Computed values

* rock-salt RbCl: r2SCAN orientation-averaged Young's modulus 21.5 GPa [observed: Young's modulus = 19 GPa (polycrystal, 298 K)]
* spinel Cr2CdSe4: r2SCAN orientation-averaged Young's modulus 74.8 GPa, ν_iso 0.331, single-crystal elastic constant C11 97.9 GPa, single-crystal elastic constant C12 61.4 GPa, single-crystal elastic constant C13 61.4 GPa, single-crystal elastic constant C33 97.9 GPa